r2SCAN predicts that rhombohedral Ga$_{5}$N$_{3}$As$_{2}$ in R3m (+1% biaxial strain in the (10-10) plane) (remark: without LO-TO splitting) has a highest zone-center phonon frequency of 633 cm-1.